{"compound": "monoclinic Na3I2Cl", "space_group": "C2/c", "method": "PBEsol", "formation energy referenced to the Fm-3m phases of NaCl and NaI [meV/atom]": 28.48}